Formula & Case & Method & Remark & Result \\
\hline
(2×1)-reconstructed Si(100) surface with each dimer atom capped by a single Cl & etch step (*Si)2(*SiCl)CCl + HCl(g) → (*Si)(*SiCl)CHCl + *SiCl (HCl breaking the C-Si back bond; C in place of the reacting Si atom), 1.18 nm² slab model & transition-state theory on rev-vdW-DF2//r2SCAN+rVV10 & r2SCAN+rVV10 missed its lab check on barriers; a higher saddle may lie on the way & log10 of the rate of crossing the barrier in s⁻¹ (from the gas at 1 Torr, per free site, 25 °C) -24.4; log10 of the rate of crossing the barrier in s⁻¹ (from the gas at 1 Torr, per free site, 250 °C) -12.8; log10 of the rate of crossing the barrier in s⁻¹ (from the gas at 1 Torr, per free site, 600 °C) -6.5; log10 of the rate constant of crossing the barrier in s⁻¹ (from the adsorbed state, 25 °C) -18.2; log10 of the rate constant of crossing the barrier in s⁻¹ (from the adsorbed state, 250 °C) -5.8 \\
aniline adsorbed on bare bixbyite In2O3(111) & molecular adsorbate, areal density 0.56 nm⁻² & r2SCAN+rVV10 & - & deformation energy of the surface 0.12 eV; deformation energy of the adsorbate 0.02 eV; interaction energy of the deformed adsorbate and surface -1.93 eV; nonlocal dispersion term of the adsorption energy -0.52 eV \\
TiN(001)/monoclinic ZrO2(010)/TiN(001) capacitor & model's only Ti atom bonded to five N in the electrode in a stack & PBEsol on r2SCAN geometries & atoms' shifts narrowly missed their lab check; one small model of the interface; the stack has a lower, rebuilt form; the stack's own moments are left out & initial-state Ti 2p binding-energy shift (relative to the mean line inside the electrode) -0.11 eV \\
4H-silicon carbide & chromium replacing silicon, 4H polytype, charge 0, spin 1, on the quasi-cubic site of Si, about C3v symmetry, nucleus: Si with 4 C at 1.88 to 1.89 Å, 3.07 Å from the atom with the most spin, mean of 9 alike & PBEsol on HSE06 geometries & - & net spin on the atom (in its Voronoi cell) 0.011 electrons \\
a-InGaZnO4 & O atom (of a hydroxyl; neighbours Zn at 1.99 Å (which has 4 O), Zn at 2.04 Å (6 O), In at 2.15 Å (6 O); H at 1.007 Å; 1.01 Å from the defect) at interstitial H (charge +1; as a hydroxyl; nearest metals Zn at 2.3 Å, Zn at 2.3 Å, Zn at 2.6 Å, Zn at 2.6 Å and In at 2.8 Å), smeared by 1 eV, energy axis anchored to the peak position measured for ZnO & r2SCAN with a full core hole & such values missed their lab check; a learned potential made the glass & peak energy of the O K-edge absorption (5th of 5 peaks) 546.0 eV \\
ZB gallium arsenide & nitrogen interstitial, -1 charge state, excluding phonon scattering by free carriers & r2SCAN + T-matrix and Boltzmann transport & this method missed its lab check on dopants that give free carriers; the defect's scattering is probably a little low; rough, as an atom is too loosely held to be harmonic & threshold defect concentration (lowering the lattice thermal conductivity at 300 K by 10%) 3e+18 cm⁻³; threshold defect concentration (lowering the lattice thermal conductivity at 300 K by 50%) 6.4e+19 cm⁻³ \\
gaseous PdF4⁺ & doublet, in loosely held pieces, cation of: palladium tetrafluoride & ωB97X-D3(BJ) & a ground state's spin is unsure & Hirshfeld charge on the Pd atom 1.16 e; least positive Hirshfeld charge on one F atom -0.16 e; most positive Hirshfeld charge on one F atom 0.10 e; Hirshfeld spin population on the Pd atom 0.70; lowest Hirshfeld spin population on one F atom 0.00; highest Hirshfeld spin population on one F atom 0.15 \\
amorphous In-Ga-Zn oxide (In:Ga:Zn = 2:1:1) & In atom (neighbours O at 2.09, 2.16, 2.17, 2.17, 2.19 and 2.59 Å; nearest metal Ga at 3.00 Å; 4.67 Å from the defect) at an O vacancy (charge +1; the missing O was bonded to 1 In, 1 Ga and 1 Zn; nearest metals Ga at 1.8 Å, In at 2.3 Å, Zn at 2.6 Å, Ga at 3.4 Å and Zn at 3.5 Å) & LAK on r2SCAN geometries & a learned potential made the glass; it may ionize in a larger cell; this form is never the stable one in HSE06 & net s spin on the atom (in its PAW sphere) 0.002 electrons; net p spin on the atom (in its PAW sphere) 0.000 electrons; net d spin on the atom (in its PAW sphere) 0.000 electrons \\